Simulation summary

r2SCAN+U predicts that orthorhombic Cu3B6O12·H2O in Fdd2, orthorhombic has an absolute difference between majority- and minority-spin VBM energies of 0.07 eV and an opposite-spin CBM relative to the overall CBM of 0.00 eV.
r²SCAN predicts that hexagonal La4FeOS6 in P63mc, hexagonal has an absolute difference between majority- and minority-spin VBM energies of 0.55 eV and an opposite-spin CBM relative to the overall CBM of 1.54 eV.
r2SCAN+U gives rhombohedral NiMn2Ti3(PO4)6 in R3, rhombohedral an absolute difference between majority- and minority-spin VBM energies of 0.25 eV and an opposite-spin CBM relative to the overall CBM of 0.00 eV.
r²SCAN predicts that monoclinic Ca2AlF8 in C2/m, monoclinic has an absolute difference between majority- and minority-spin VBM energies of 0.05 eV and an opposite-spin CBM relative to the overall CBM of 7.99 eV.
r2SCAN+U predicts that monoclinic GdCrVO6 in Cc, monoclinic has an absolute difference between majority- and minority-spin VBM energies of 1.03 eV and an opposite-spin CBM relative to the overall CBM of 0.85 eV.
r²SCAN gives triclinic RbHgPd2F8 in P-1, triclinic an absolute difference between majority- and minority-spin VBM energies of 0.50 eV and an opposite-spin CBM relative to the overall CBM of 1.44 eV.
r²SCAN gives Ce3AgGeS7 in P63 an absolute difference between majority- and minority-spin VBM energies of 1.08 eV and an opposite-spin CBM relative to the overall CBM of 0.36 eV.
r2SCAN+rVV10 predicts that C8H10CuN4O6 in P-1 has an absolute difference between majority- and minority-spin VBM energies of 0.02 eV and an opposite-spin CBM relative to the overall CBM of 1.19 eV.
r2SCAN+U predicts that triclinic Ba9Ca3La4Fe8O30 in P1, triclinic has an absolute difference between majority- and minority-spin VBM energies of 0.12 eV and an opposite-spin CBM relative to the overall CBM of 0.17 eV.
r2SCAN+U predicts that triclinic Tl2LaCu3F12 in P-1, triclinic has an absolute difference between majority- and minority-spin VBM energies of 0.11 eV and an opposite-spin CBM relative to the overall CBM of 1.77 eV.
r2SCAN+rVV10 predicts that Ba3GdInS6 in R-3c has an absolute difference between majority- and minority-spin VBM energies of 0.01 eV and an opposite-spin CBM relative to the overall CBM of 0.05 eV.
r2SCAN+U+rVV10 predicts that CsGeVI6 in C2 has an absolute difference between majority- and minority-spin VBM energies of 0.23 eV and an opposite-spin CBM relative to the overall CBM of 1.62 eV.